Simulation summary

| formula | symmetry | theory | volume per atom [Å3/atom] |
|---|---|---|---|
| VAu4 | C2/m | HSE06 | 17.2 |